Q: What does r2SCAN meta-GGA give for Ca2AgAu3Ge4 (calcium silver gold germanide) (P-4m2)?
A: The density of electronic states at εF is 0.33 per eV per atom.

Q: What does r2SCAN meta-GGA give for the Sr-Au-Ga-Al compound SrAu2GaAl (P4/nmm)?
A: The density of electronic states at εF is 0.46 per eV per atom.

Q: What does r2SCAN meta-GGA give for the Ca-Pt-Zn compound Ca3PtZn (P21/c)?
A: The density of electronic states at εF is 0.62 per eV per atom.

Task: estimate the r2SCAN+rVV10 result for K3Ag2SnCl9 (potassium silver tin chloride) (P-3m1).
Answer: density of electronic states at εF 0.031 per eV per atom

Q: What does r2SCAN meta-GGA give for Mg4SnBi (C2/c)?
A: The density of electronic states at εF is 0.30 per eV per atom.

Task: estimate the r2SCAN meta-GGA result for the Zr-Nb-Co compound ZrNbCo (Fmmm).
Answer: density of electronic states at εF 0.93 per eV per atom

Task: estimate the r2SCAN meta-GGA result for the Ca-Sn compound Ca5Sn3 (P63/mcm).
Answer: density of electronic states at εF 0.76 per eV per atom

Task: estimate the r2SCAN meta-GGA result for ScTaAl2 (Pmmm).
Answer: density of electronic states at εF 0.51 per eV per atom

Task: estimate the r2SCAN meta-GGA result for the Ac-Mg-In compound AcMg2In2 (I4/mmm).
Answer: density of electronic states at εF 0.32 per eV per atom

Q: What does r2SCAN meta-GGA give for Ag2InF6 (P42/mnm)?
A: The density of electronic states at εF is 0.32 per eV per atom.

Task: estimate the r2SCAN meta-GGA result for the Sc-Co compound Sc13Co2 (P-1).
Answer: density of electronic states at εF 0.93 per eV per atom

Task: estimate the r2SCAN meta-GGA result for the Ba-Rh-Zn compound Ba3Rh4Zn4 (I-43m).
Answer: density of electronic states at εF 0.068 per eV per atom

Q: What does r2SCAN meta-GGA give for Am3Si4 (americium silicide) (Immm)?
A: The density of electronic states at εF is 0.60 per eV per atom.

Task: estimate the r2SCAN meta-GGA result for the Zr-Cr-In compound ZrCrIn5 (P4/mmm).
Answer: density of electronic states at εF 0.39 per eV per atom

Task: estimate the r2SCAN meta-GGA result for the V-Rh-Pt compound V2RhPt (P4/mmm).
Answer: density of electronic states at εF 0.76 per eV per atom

Task: estimate the r2SCAN meta-GGA result for Y4SnC2S (P-6m2).
Answer: density of electronic states at εF 0.16 per eV per atom